{"formula": "Ge₄Se₃Te", "sg": "P2₁/m, No. 11", "case": "atomically thin sheet, 2 monolayers", "xc": "r2SCAN+rVV10", "CBM depth below vacuum [eV]": 3.57}
{"formula": "ZrO2", "case": "(110) film, about 7 Å thick, with Sn for the outermost Zr", "xc": "DFT (PBEsol)", "CBM depth below vacuum [eV]": 4.21}
{"formula": "MgCd2Se3", "sg": "P-3m1", "case": "(10-10) surface, 6.8 Å film", "xc": "DFT (PBEsol)", "CBM depth below vacuum [eV]": 3.73}
{"formula": "WLiNa₃O₅", "sg": "P-1, No. 2", "case": "(001) facet, 14.1 Å slab", "xc": "DFT (PBEsol)", "CBM depth below vacuum [eV]": 1.28}
{"formula": "Sn₂Pb₂MgSe₅", "sg": "Imm2, No. 44", "case": "(010) facet, 12.0 Å slab", "xc": "HSEsol", "CBM depth below vacuum [eV]": 3.47}
{"formula": "AuLiC₂", "sg": "P-6m2, No. 187", "case": "(11-20) facet, 16.9 Å slab", "xc": "DFT (PBEsol)", "CBM depth below vacuum [eV]": 5.09}
{"formula": "Rb₂PdI₆ (rubidium hexaiodopalladate(IV))", "sg": "Fm-3m, No. 225", "case": "(111) facet, 19.1 Å slab", "xc": "r2SCAN meta-GGA", "CBM depth below vacuum [eV]": 5.49}
{"formula": "SnPb₄STe₄", "sg": "Cm, No. 8", "case": "(010) facet, 6.9 Å slab", "xc": "DFT (PBEsol)", "CBM depth below vacuum [eV]": 4.09}
{"formula": "CuC2NH2Br", "sg": "P-1", "case": "sheet, 2 layers", "xc": "HISS", "CBM depth below vacuum [eV]": 3.30}
{"formula": "Cd4ZnSTe4", "sg": "R3m", "case": "(11-20) surface, 4.4 Å film", "xc": "r2SCAN meta-GGA", "CBM depth below vacuum [eV]": 3.28}
{"formula": "ZrIn₂Se₃", "sg": "P2₁/m, No. 11", "case": "atomically thin sheet, 1 layer thick", "xc": "HSE06 hybrid DFT", "CBM depth below vacuum [eV]": 3.81}
{"formula": "SrLaAgSTe2", "sg": "Cmcm", "case": "(010) surface, 21.6 Å film", "xc": "DFT (PBEsol)", "CBM depth below vacuum [eV]": 2.76}